{"compound": "amorphous In-Zn-O with In:Zn = 1:5", "system": "Zn atom (with a share of the trapped electrons; neighbours O at 2.01, 2.02 and 2.11 Å; nearest metal Zn at 2.54 Å; 2.5 Å from the defect) at an O vacancy holding one H (charge -1; as H on metal; the missing O was bonded to 1 In and 3 Zn; nearest metals Zn at 1.8 Å, Zn at 2.2 Å, In at 2.3 Å, Zn at 2.5 Å and Zn at 3.1 Å)", "method": "r²SCAN", "remark": "not checked against measurements; a learned potential made the glass; it may ionize in a larger cell; metals trap two of the electrons, and in HSE06 such forms are almost never as stable as charge +1; without the cell's charged background, about 0.2 eV higher per unit of positive charge; with the core hole its sign may differ", "initial-state Zn 1s core-level shift (CLS) from the mean Zn binding energy in the defect-free film [eV]": 0.93, "initial-state ΔBE(Zn 1s) vs. the same atom without the defect [eV]": 0.90}
{"compound": "β-Si3N4", "system": "Sc substituting for Si (Sc(Si)), in the q = -1 charge state", "method": "PBEsol (partly with r2SCAN force constants) + T-matrix", "remark": "not checked against measurements; the defect's scattering is probably a little low; a weak resonance can come from the cell's size; this method makes the pure crystal's conductivity far too high", "resonance frequency for phonon scattering [THz]": 4.6}
{"compound": "rearranged form of α-cristobalite SiO2(101) with NH2, after replacing 2.5 NH2 per nm² by Cl", "system": "reaction NH2(surface) + 1/2 Cl2(g) → Cl(surface) + 1/2 N2(g) + H2(g), 1.63 nm² cell", "method": "rev-vdW-DF2//r2SCAN+rVV10", "remark": "not checked against measurements; the surface is metastable, as it has a lower form", "mean reaction energy between zero coverage and this coverage [eV]": -0.29}
{"compound": "Mo(CH2CHCH2)(CO) on Mo(110)", "method": "rev-vdW-DF2", "r(C–H) within the adsorbate [Å]": 1.14, "r(C–O) within the adsorbate [Å]": 1.32}
{"compound": "1L-Ga2S3 (α-In2Se3 type)", "system": "with +2% biaxial strain applied, after relaxing an initially polar structure, 4-fold metal sites below 6-fold metal sites", "method": "GGA-PBEsol", "remark": "not checked against measurements", "VBM energy with the top-side vacuum level set to zero [eV]": -6.907, "E_CBM − E_vac (top side) [eV]": -5.340}
{"compound": "Pca2₁ HfO2 with 6.25% La on cation sites, compensated by vacancies on 1.56% of O sites", "system": "(001) film, -3% biaxial strain, one Hf30La2O63 SQS", "method": "HSE06 on r2SCAN+rVV10 geometries", "remark": "not checked against measurements", "calculated energy gap (counting any defect levels) [eV]": 5.27}
{"compound": "low-density non-crystalline InGaZnO4 (mass density 4.75 g/cm³)", "system": "O atom (bonded to 2 In, 1 Ga and 1 Zn at 1.90 to 2.42 Å), melt-quench model no. 5, without defects", "method": "r²SCAN", "remark": "such values missed their lab check; a learned potential made the glass", "¹⁷O quadrupolar coupling constant C_Q [MHz]": -3.11, "quadrupolar asymmetry parameter η_Q": 0.81}
{"compound": "ZnS", "space_group": "#216", "system": "(110) APB with an in-plane rigid-body translation, laterally displaced from the ideal structure", "method": "PBEsol on r2SCAN geometries", "remark": "not checked against measurements", "planar fault energy [mJ/m²]": 519}